loss of one F atom from adsorbed IrF<sub>5</sub> to the Ir(211) surface, leaving IrF<sub>4</sub>* and F* | r²SCAN+rVV10//rev-vdW-DF2 (remark: the same calculation in rev-vdW-DF2 missed its lab check) | activation barrier from the adsorbed reactant 0.23 eV
CH<sub>3</sub>N_ad → CH<sub>3</sub>_ad + N_ad on RhSi(011) (MnP-type, Si-terminated, axes b < a < c) | r²SCAN+rVV10//rev-vdW-DF2 (remark: the same calculation in rev-vdW-DF2 missed its lab check) | activation barrier from the adsorbed reactant 2.21 eV
decomposition of chemisorbed or physisorbed CH<sub>3</sub>CCC(CH<sub>3</sub>)O to surface-bound CH<sub>3</sub>CCCCH<sub>3</sub> and O on Al/Rh-terminated RhAl(110) | r²SCAN+rVV10//rev-vdW-DF2 (remark: the same calculation in rev-vdW-DF2 missed its lab check) | activation barrier from the adsorbed reactant 1.05 eV | energy of the transition state relative to the gas-phase reactant -1.99 eV
the reaction CH3CH* → CH2CH* + H* on Mo(110) | rev-vdW-DF2 (remark: this method missed its lab check) | activation barrier from the adsorbed reactant 0.21 eV
reaction Co(tmeda)* → Co* + tmeda* on Si-terminated CoSi2(111) precovered with 2.7 Co per nm², 1.12 nm² cell, tmeda: tetramethylethylenediamine | RPBE//rev-vdW-DF2 (remark: the barrier may be far too high, as the path may not begin at the reactant's lowest pose) | activation barrier from the adsorbed reactant 1.13 eV | reverse activation barrier from the separately adsorbed products 1.16 eV | energy of the transition state less that on the clean surface, both relative to the gas 0.55 eV
Al(Me-amd)(CH<sub>3</sub>)<sub>2</sub>* → Al(CH<sub>3</sub>)<sub>2</sub>* + Me-amd* on Al/Sc-terminated Al<sub>3</sub>Sc(111), Me-amd: N,N'-dimethylacetamidinate | r²SCAN+rVV10//rev-vdW-DF2 (remark: the same calculation in rev-vdW-DF2 missed its lab check) | activation barrier from the adsorbed reactant 0.39 eV | energy of the transition state relative to the gas-phase reactant -0.98 eV
the reaction Nb(CH3O)2* → Nb(CH3O)* + CH3O* on Si-terminated NbSi2(10-12) | rev-vdW-DF2 (remark: this method missed its lab check; the saddle has no imaginary mode on a rigid slab) | activation barrier from the adsorbed reactant 0.12 eV
reaction Cu(dmap)* → Cu* + dmap* on Al-terminated θ-CuAl2(001), dmap: 1-dimethylamino-2-propoxide | r²SCAN+rVV10//rev-vdW-DF2 (remark: the same calculation in rev-vdW-DF2 missed its lab check; the saddle has no imaginary mode on a rigid slab; the surface itself rearranges) | activation barrier from the adsorbed reactant 0.41 eV
the reaction CHCCH* → CHC* + CH* on Si-terminated PtSi(011) (axes b < a < c) | optB88-vdW//rev-vdW-DF2 (remark: the same calculation in rev-vdW-DF2 missed its lab check) | activation barrier from the adsorbed reactant 3.00 eV
the reaction Al(CH3CH(CH2)CH3)3Br* → Al(CH3CH(CH2)CH3)2Br* + CH3CH(CH2)CH3* on Al-terminated Al3Ti(110) | rev-vdW-DF2 (remark: this method missed its lab check; only an estimate, as no saddle converged) | activation barrier from the adsorbed reactant 0.45 eV
reaction Mo((CH3)3CN)2(HN(CH3)2)(N(CH3)2)(NH)* → Mo((CH3)3CN)2(N(CH3)2)(NH)* + HN(CH3)2* on Mo/N-terminated β-Mo2N(001) | RPBE//rev-vdW-DF2 (remark: the top lies below the separated reactants or products) | activation barrier from the adsorbed reactant -0.14 eV
the reaction cyclo[CH2CH2CH2CH2CH2CH]* → cyclo[CH2CH2CH2CH2CHCH]* + H* on Si-terminated Mo3Si(110) | r²SCAN+rVV10//rev-vdW-DF2 (remark: the same calculation in rev-vdW-DF2 missed its lab check) | activation barrier from the adsorbed reactant 1.27 eV